Formula	Symmetry	Theory	Remark	Result
full-Heusler Fe2NbAl	Fm-3m	r2SCAN with spin–orbit coupling	The undoped crystal's own electrons and holes change the coefficient by 10 μV/K or more up to 10¹⁸ per cm³ at 600 K and up to 10²⁰ at 900 K, and the second set's often at heavier doping and lower temperature too. Those values hang on the gap, and on giving electrons and holes the same relaxation time	300 K conductivity-to-relaxation-time ratio (undoped) 5.9e-05 ×10¹⁸ per Ω m s; 600 K conductivity-to-relaxation-time ratio (undoped) 0.053 ×10¹⁸ per Ω m s; 900 K conductivity-to-relaxation-time ratio (undoped) 0.73 ×10¹⁸ per Ω m s
zinc-blende GeSi	-	r2SCAN with spin–orbit coupling	The undoped crystal's own electrons and holes change the coefficient by 10 μV/K or more up to 10¹⁹ per cm³ at 900 K, and the second set's often at heavier doping and lower temperature too. Those values hang on the gap, and on giving electrons and holes the same relaxation time. r2SCAN usually makes a gap too narrow. HSE06 gives these bands a gap of 1.04 eV	600 K conductivity-to-relaxation-time ratio (undoped) 0.0099 ×10¹⁸ per Ω m s; 900 K conductivity-to-relaxation-time ratio (undoped) 0.19 ×10¹⁸ per Ω m s
tetragonal Zn₂TeSe	P4̄m2	r2SCAN with spin–orbit coupling	-	900 K conductivity-to-relaxation-time ratio (undoped) 0.0012 ×10¹⁸ per Ω m s
monoclinic Hf₂TeS₆	C2/m	HSE06 with spin–orbit coupling	-	900 K conductivity-to-relaxation-time ratio (undoped) 0.00024 ×10¹⁸ per Ω m s